DFT results

tetragonal Ba₄Bi₂Se in No. 122, neutral point defect V_Se by DFT-r2SCAN => net moment change per monovacancy (ΔM_vac) 0.00 μB
rhombohedral NiPd in No. 166 by DFT-r2SCAN => computed energy gap 0.00 eV